Crystal; Space group; System; Functional; Result
3C-SiC; F-43m; -; DFT (PBE); highest Gamma-point phonon wavenumber of the calculated cell 804.8 cm-1
ordered Si0.125Ge0.875; P-43m; -; PET-OMat-S (machine-learned potential); "highest Gamma-point phonon wavenumber of the calculated cell 362.9 cm-1; ΔE_mix vs. Fd-3m Si and Fd-3m Ge 9.868 meV atom⁻¹"
CsCdI3; Pm-3m; -; r2SCAN meta-GGA; highest Gamma-point phonon wavenumber of the calculated cell 132.0 cm-1
A15 Nb3Pb; Pm-3n; -; r2SCAN meta-GGA; highest Gamma-point phonon wavenumber of the calculated cell 183.1 cm-1
Pb3SiGe2Cl18; R32; -; MACE-MPA-0+D3(BJ) (machine-learned potential); highest Gamma-point phonon wavenumber of the calculated cell 359.6 cm-1
SnO2; P3121; -; DFT (PBE); highest Gamma-point phonon wavenumber of the calculated cell 753.2 cm-1
HfZrPtS6; -; 2D slab; PET-MAD-S 1.6 (machine-learned potential); highest Gamma-point phonon wavenumber of the calculated cell 326.3 cm-1
CaMg2P2O8; R3m; -; DFT (PBEsol); highest Gamma-point phonon wavenumber of the calculated cell 1195 cm-1
CsRbPb2Sn2O7; P3; -; MACE-MPA-0 (machine-learned potential); "highest Gamma-point phonon wavenumber of the calculated cell 723.1 cm-1; enthalpy of mixing ΔH_mix from the P-3 end members Cs2Pb2Sn2O7 and Rb2Pb2Sn2O7 2.160 meV atom⁻¹"
AlSb; F-43m; -; DFT (PBEsol); highest Gamma-point phonon wavenumber of the calculated cell 336.1 cm-1
HfZrTi2O8; C222; -; DFT (PBEsol); highest Gamma-point phonon wavenumber of the calculated cell 843.2 cm-1
ordered HgTe0.75Se0.25; P-43m; -; PET-OMAD-S (machine-learned potential); "highest Gamma-point phonon wavenumber of the calculated cell 148.6 cm-1; enthalpy of mixing ΔH_mix from the F-43m end members HgTe and HgSe 6.637 meV atom⁻¹"